Computed values

With TPSS, we obtain for Li4BrCl3 in Pm-3m (remark: doubtful: it includes the strain energy of another functional's geometry) a formation energy referenced to the Fm-3m phases of LiCl and LiBr of 12.59 meV/atom.